At the rev-vdW-DF2 level, the coincidence interface of Cu(111) with two sheets of 2H-MoS2 (commensurate 19:12 interface supercell, rotated 6.6°, MoS2 strained -0.2%/-0.2%) (remark: the same calculation in r2SCAN missed its lab check; an idealized interface) shows a thermodynamic work of adhesion of 0.84 J m⁻².

At the RPBE level, the hcp Ru(0001) / bcc Mo(110) junction (listed from the bottom up, matched at 15:14 surface cells, strained by up to 1.4%, each crystal's close-packed rows turned from the last one's by 11°) (remark: the same calculation in r2SCAN missed its lab check; an idealized interface) shows a Wa for Mo over Ru of 4.26 J m⁻².

At the r²SCAN+rVV10 level, the fcc Cu(111) / one sheet of h-BN / fcc Cu(111) junction (listed from the bottom up, strained by up to 0.3%, close-packed rows parallel, the two leads twinned, taking the sheet's zigzag rows) (remark: the same calculation in r2SCAN missed its lab check; an idealized interface) shows a work of adhesion (between the h-BN and the upper Cu) of 0.59 J/m².

At the DFT-PBEsol level, the interface between fcc Cu(111) and hcp Ru(10-10) (bottom-to-top order, 10:5 surface-cell match, maximum strain 1.8%, 19° twist between close-packed rows of successive crystals) (remark: the same calculation in r2SCAN missed its lab check; an idealized interface) shows a Wa for Ru over Cu of 3.63 J m⁻².

According to RPBE, the hcp Ru(0001) / L12 Al3Li(111) junction (stack given from the bottom up, 4/1 in-plane cell matching, maximum strain 2.3%, parallel close-packed rows) (remark: the same calculation in r2SCAN missed its lab check; an idealized interface) has an interfacial work of adhesion, Al3Li overlayer on Ru of 3.70 J m⁻².

According to DFT-PBEsol, the fcc-Cu(111)/CsCl-structured NiAl(110) heterointerface (bottom-to-top order, 20:9 surface-cell match, maximum strain 2%, 14° twist between close-packed rows of successive crystals) (remark: the same calculation in r2SCAN missed its lab check; an idealized interface) has an interfacial work of adhesion, NiAl overlayer on Cu of 2.93 J m⁻².

According to RPBE, the bcc Mo(110) / 9 atomic planes of O-terminated monoclinic MoO2(010) / bcc W(110) junction (listed from the bottom up, matched at 12:3:12 surface cells, strained by up to 3.8%, each crystal's close-packed rows turned from the last one's by 12° then 12°) (remark: the same calculation in r2SCAN missed its lab check; an idealized interface; a layer is distorted or partly rebuilt; a lower structure may exist) has a Dupré work of adhesion WA between MoO2 and the Mo beneath it of 2.12 J m⁻² and a work of adhesion between the MoO2 and the upper W of 2.22 J m⁻².

At the RPBE level, 11 atomic planes of N-terminated cubic (rock-salt) TiN(111) sandwiched between two fcc Cu(111) electrodes (bottom-to-top order, 13:9:13 commensurate interface supercell (surface cells per layer), max. strain 1%, layer-to-layer twist of close-packed rows 14°, then 14°, top and bottom electrodes aligned) (remark: the same calculation in r2SCAN missed its lab check; an idealized interface) shows a work of adhesion between the TiN and the upper Cu of 0.94 J m⁻².

According to DFT (r2SCAN), 15 atomic planes of Ta-terminated cubic (rock-salt) TaN(111) sandwiched between two fcc Rh(111) electrodes (bottom/middle/top, surface cell ratio 4:3:4, ε_max = 0.1%, in-plane rotation of close-packed rows between adjacent crystals 30° (lower interface), 30° (upper interface), twin-related leads) (remark: this method missed its lab check; an idealized interface; it has moments that may be an artifact; a lower structure may exist) has a work of adhesion between the TaN and the upper Rh of 5.95 J m⁻².

At the DFT (r2SCAN) level, the hcp Ru(0001) / 7 atomic planes of Ta-terminated rock-salt TaN(111) / fcc Cu(111) junction (stacking sequence from the bottom, 12:9:13 surface-cell match, coherency strain at most 1.4%, relative azimuthal rotation of close-packed rows between neighbours 30° then 14°) (remark: this method missed its lab check; an idealized interface; a lower structure may exist) shows a Dupré work of adhesion WA between TaN and the Ru beneath it of 5.79 J m⁻² and a work of adhesion between the TaN and the upper Cu of 4.02 J m⁻².

According to DFT-PBEsol, the hcp Ru(0001) / D022 Al3Nb(112) junction (bottom-to-top order, 13:3 surface-cell match, maximum strain 2%, 21° twist between close-packed rows of successive crystals) (remark: the same calculation in r2SCAN missed its lab check; an idealized interface) has an interfacial work of adhesion, Al3Nb overlayer on Ru of 4.26 J m⁻².

According to RPA, Rh(111) under a methylated silica monolayer that faces it with 4 methyl groups per Si8O12 cell (representing a low-k dielectric) (remark: not checked against measurements; an idealized interface; sensitive to the k-points) has a thermodynamic work of adhesion of 0.145 J m⁻².

At the DFT (r2SCAN) level, the fcc-Ir(111)/Os2Al3-structured Ru2Al3(110) heterointerface (bottom-to-top order, 15:3 surface-cell match, maximum strain 2.1%, 25° twist between close-packed rows of successive crystals) (remark: this method missed its lab check; an idealized interface) shows an interfacial work of adhesion, Ru2Al3 overlayer on Ir of 4.09 J m⁻².

According to r²SCAN+rVV10, the coincidence interface of Al(111) with Ti(0001) (13:12 surface unit cells, twist angle 16.1°, in-plane strain in Ti of 0.2% and 0.2%) (remark: the same calculation in r2SCAN missed its lab check; an idealized interface; a lower structure may exist; the misfit has moved into the conductor) has a thermodynamic work of adhesion of 3.49 J m⁻² and a W_sep, each face keeping its interfacial atoms of 3.97 J m⁻².

At the RPBE level, the hcp Ru(0001) / C49 HfSi2(001) junction (bottom-to-top order, 17:4 surface-cell match, maximum strain 1.8%, 11° twist between close-packed rows of successive crystals) (remark: the same calculation in r2SCAN missed its lab check; an idealized interface) shows an interfacial work of adhesion, HfSi2 overlayer on Ru of 3.06 J m⁻².

According to DFT (r2SCAN), the bcc-W(110)/C40-TaSi2(0001) heterointerface (bottom-to-top order, 11:4 surface-cell match, maximum strain 1.9%, 11° twist between close-packed rows of successive crystals) (remark: this method missed its lab check; an idealized interface) has an interfacial work of adhesion, TaSi2 overlayer on W of 4.64 J m⁻².

At the DFT-PBEsol level, the RhAl(110) (CsCl-type) / TaN(111) (rock-salt, 7 atomic layers, Ta-terminated) / RhAl(110) (CsCl-type) stack (stacking sequence from the bottom, 8:12:8 surface-cell match, coherency strain at most 2.9%, relative azimuthal rotation of close-packed rows between neighbours 7° then 7°) (remark: the same calculation in r2SCAN missed its lab check; an idealized interface; a layer is distorted or partly rebuilt) shows a work of adhesion, TaN and upper RhAl of 3.92 J m⁻².

According to r²SCAN+rVV10, the coincidence interface of Al-terminated θ-CuAl2(001) with N-terminated WC-type TaN(0001) (commensurate 3:15 interface supercell, rotated 15°, TaN strained 0.1%/-3.7%) (remark: the same calculation in r2SCAN missed its lab check; an idealized interface; the partner is strained, as a thick film wouldn't be; a lower structure may exist; the parted face is only metastable) has a thermodynamic work of adhesion of 5.50 J m⁻² and a W_sep, each face keeping its interfacial atoms of 6.03 J m⁻².

At the DFT-PBEsol level, the fcc Ir(111)/rocksalt HfN(001)/fcc Ir(111) heterostructure with a HfN thickness of 4 atomic planes (bottom-to-top order, 5:3:5 commensurate interface supercell (surface cells per layer), max. strain 2.7%, layer-to-layer twist of close-packed rows 14°, then 14°, top and bottom electrodes aligned) (remark: the same calculation in r2SCAN missed its lab check; an idealized interface) shows a work of adhesion between the HfN and the upper Ir of 3.12 J m⁻².

At the RPBE level, the bcc Mo(110) / Al-terminated Cmmm Al2Ti(001) junction (bottom-to-top order, 14:4 surface-cell match, maximum strain 2.4%, 5° twist between close-packed rows of successive crystals) (remark: the same calculation in r2SCAN missed its lab check; an idealized interface) shows an interfacial work of adhesion, Al2Ti overlayer on Mo of 3.26 J m⁻².

At the DFT (r2SCAN) level, bcc-Mo(110)/rs-TiN(111)/bcc-Mo(110) with an N-terminated, 3-atomic-layer TiN film (bottom layer first, 10, 9 and 10 surface cells matched in that order, strain at most 0.9%, close-packed rows parallel) (remark: this method missed its lab check; an idealized interface) shows a work of adhesion between the TiN and the upper Mo of 4.57 J m⁻².

At the RPBE level, the Rh (fcc)/NbSi2 (C40) interface in the (111)/(0001) orientation (stack given from the bottom up, 3/1 in-plane cell matching, maximum strain 1.5%, parallel close-packed rows) (remark: the same calculation in r2SCAN missed its lab check; an idealized interface) shows an interfacial work of adhesion, NbSi2 overlayer on Rh of 4.31 J m⁻².

At the DFT (r2SCAN) level, the interface of fcc Ir and C11b WSi2 with Ir(111) ∥ WSi2(110) (stack given from the bottom up, 3/1 in-plane cell matching, maximum strain 2.3%, parallel close-packed rows) (remark: this method missed its lab check; an idealized interface) shows an interfacial work of adhesion, WSi2 overlayer on Ir of 4.77 J m⁻².

At the DFT-PBEsol level, the RuAl(110) (CsCl-type) / TiN(111) (rock-salt, 7 atomic layers, Ti-terminated) / RuAl(110) (CsCl-type) stack (stacking sequence from the bottom, 6:10:6 surface-cell match, coherency strain at most 1.6%, relative azimuthal rotation of close-packed rows between neighbours 19° then 19°) (remark: the same calculation in r2SCAN missed its lab check; an idealized interface) shows a work of adhesion, TiN and upper RuAl of 4.82 J m⁻².

According to DFT-PBEsol, the fcc Ir(111) / 1 atomic plane of bcc Ta(110) / fcc Ir(111) junction (bottom-to-top order, 6:5:6 commensurate interface supercell (surface cells per layer), max. strain 0.9%, layer-to-layer twist of close-packed rows 19°, then 19°, top and bottom electrodes aligned) (remark: the same calculation in r2SCAN missed its lab check; an idealized interface) has an adhesion energy between the tantalum layer and the upper iridium of 6.13 J m⁻².

At the DFT (r2SCAN) level, the hcp-Ru(0001)/fcc-Rh(111) heterointerface (the lowest in energy of 3 small samples, listed from the bottom up, strained by up to 0.3%, close-packed rows parallel, with about 50% of the atoms exchanged at random between the two interfacial planes) (remark: this method missed its lab check; the mixing is imposed, and needn't be stable; it has moments that may be an artifact) shows an adhesion work Wa of Rh on underlying Ru, inclusive of the demixing energy of 5.06 J m⁻².

According to DFT (r2SCAN), the L12 Al3Sc(111) / C11b WSi2(110) junction (bottom-to-top order, 4:7 surface-cell match, maximum strain 2%, 10° twist between close-packed rows of successive crystals) (remark: this method missed its lab check; an idealized interface) has a work of adhesion (WoA) at the bottom Al3Sc/top WSi2 interface of 2.52 J m⁻².

At the RPBE level, the fcc Rh(111) / D022 Al3Nb(112) junction (bottom-to-top order, 13:3 surface-cell match, maximum strain 2.4%, 21° twist between close-packed rows of successive crystals) (remark: the same calculation in r2SCAN missed its lab check; an idealized interface) shows an interfacial work of adhesion, Al3Nb overlayer on Rh of 3.56 J m⁻².

At the DFT-PBEsol level, the fcc-Rh(111)/Os2Al3-structured Ru2Al3(110) heterointerface (bottom-to-top order, 15:3 surface-cell match, maximum strain 1.5%, 25° twist between close-packed rows of successive crystals) (remark: the same calculation in r2SCAN missed its lab check; an idealized interface) shows an interfacial work of adhesion, Ru2Al3 overlayer on Rh of 4.22 J m⁻².

According to RPBE, the hcp Ru(0001) / D513 Ni2Al3(11-20) junction (bottom-to-top order, 11:2 surface-cell match, maximum strain 2.3%, 2° twist between close-packed rows of successive crystals) (remark: the same calculation in r2SCAN missed its lab check; an idealized interface) has an interfacial work of adhesion, Ni2Al3 overlayer on Ru of 3.33 J m⁻².

According to DFT-PBEsol, the Si-terminated fluorite CoSi2(111) / C11b MoSi2(110) junction (listed from the bottom up, matched at 4:3 surface cells, strained by up to 2.2%, close-packed rows parallel) (remark: the same calculation in r2SCAN missed its lab check; an idealized interface; a lower structure may exist) has a work of adhesion (WoA) at the bottom CoSi2/top MoSi2 interface of 2.70 J m⁻².

According to DFT (r2SCAN), the MnP-type NiSi(010) / 4 atomic planes of rock-salt TiN(001) / MnP-type NiSi(010) junction (listed from the bottom up, matched at 5:16:5 surface cells, strained by up to 3%, each crystal's close-packed rows turned from the last one's by 3° then 3°) (remark: this method missed its lab check; an idealized interface; a lower structure may exist) has a work of adhesion (between the lower NiSi and the TiN) of 1.24 J/m² and a work of adhesion, TiN and upper NiSi of 1.30 J m⁻².